DFT results

compound; space group; system; functional; remark; result
Sc₄GaC₂Sb; P6̄m2, no. 187; -; PET-OMat-S (machine-learned potential); -; bulk modulus 89 GPa
Ba₂Ca₂SbBiSe; I4mm, no. 107; -; LAK; -; computed band gap 0.7 eV
Y2CuAgO4; P-6m2; -; B3PW91; -; computed smallest direct gap 4.407 eV
EuPtAl₂; Cmcm, no. 63; -; r2SCAN; -; magnetic moment 1.8 μB/atom
TaNbVWTe₈; Cm, no. 8; -; r2SCAN+rVV10; -; volume 27 Å³/atom
Ba2CN2H2; P-3m1; -; B1WC; -; lowest optical phonon at the zone centre (negative if imaginary) 48.61 cm⁻¹
VMnFe4; F-43m; -; PBEsol; doubtful; "elastic constant C44 119.7 GPa; largest spin moment on one atom 3.204 μB; Poisson's ratio (Hill average) 0.257; longitudinal speed of sound in a polycrystal 6.264 km/s; transverse speed of sound in a polycrystal 3.583 km/s; elastic Debye temperature 524.4 K"
In₆N₂P₃As; Cm, no. 8; -; r2SCAN; -; volume 22 Å³/atom
C6H5ClN2; P-1; -; HSE06+D3; -; computed band gap 3.5 eV
TiTe₂; P6₃/mmc, no. 194; -; v2-sregTM; -; density of states within about 0.2 eV of the Fermi level 0.428 states/eV per atom
V₄Pd₃Pt; Fmm2, no. 42; -; MACE-MPA-0 (machine-learned potential); -; volume 14 Å³/atom
PdNiSi₂; P2₁/m, no. 11; under 6 GPa pressure; r2SCAN; -; "lattice constant a 5.316 Å; lattice constant b 3.360 Å; lattice constant c 5.805 Å; density 7.087 g/cm³; mean distance to the nearest neighbour 2.309 Å; mean distance from the Si site to its first shell of neighbours 2.424 Å"
NpNi₂Ge₂; P4/mmm, no. 123; -; r2SCAN; -; "density of states within about 0.4 eV of the Fermi level 1.100 states/eV per atom; largest spin moment on one atom 3.583 μB"
ordered MgZr₀.₅Ti₀.₅O₃; R3, no. 146; ε_biax = +3% in the (112̄0) plane; HSEsol; -; "onset of strong absorption (10 per μm) 5.306 eV; reflectance at 589 nm 11.75 %; refractive index at 589 nm 2.043; extinction coefficient at 589 nm 0.000; refractive index at 193 nm 2.195; extinction coefficient at 193 nm 0.747"
Hf4ZrTiS2Se10; P1; +3% biaxial strain in the (001) plane, other dimensions held; MACE-MPA-0+D3(BJ) (machine-learned potential); -; "energy relative to the unstrained cell 11.15 meV/atom; mean in-plane stress, positive in tension 2.310 GPa"
Ba₂TcO₄; I4/mmm, no. 139; cell parameters taken from Sr₂TcO₄; PBEsol; -; "reflectance at 589 nm 6.279 %; refractive index at 589 nm 1.654; extinction coefficient at 589 nm 0.126; refractive index at 193 nm 2.506; extinction coefficient at 193 nm 0.813"
In₇Sn₂; P3̄1m, no. 162; -; PBEsol; -; density of states within about 0.2 eV of the Fermi level 0.553 states/eV per atom
FeIr₃; Pm3̄m, no. 221; uniaxial strain ∥ [110]: +1.5%; PET-OMat-S (machine-learned potential); -; "energy relative to the unstrained cell 3.667 meV/atom; uniaxial stress, positive in tension 5.493 GPa"
Co₆IrGe₄; P3m1, no. 156; -; MVS; -; "density of states within about 0.4 eV of the Fermi level 1.020 states/eV per atom; spin polarisation near the Fermi level -60.87 %; largest spin moment on one atom 2.015 μB"
ordered Cu₂Al₀.₅In₀.₅S₃; Cm, no. 8; -; HSE06; -; computed band gap 0.0 eV
In2ZrC; P63/mmc; -; r2SCAN+SOC; -; density of states within about 0.2 eV of the Fermi level 0.833 states/eV per atom
La2Rh4PtBi3; P-4m2; -; r2SCAN; -; "elastic constant C33 143.0 GPa; elastic constant C44 28.97 GPa; Poisson's ratio (Hill average) 0.386; longitudinal speed of sound in a polycrystal 3.601 km/s; transverse speed of sound in a polycrystal 1.551 km/s; elastic Debye temperature 185.7 K"
SrMg₄Ag₅; P4/mmm, no. 123; -; PBEsol; -; lowest optical phonon at the zone centre (negative if imaginary) 45.07 cm⁻¹
Pb3SSe2; C2/c; -; r2SCAN; doubtful; electron effective mass 0.16 m_e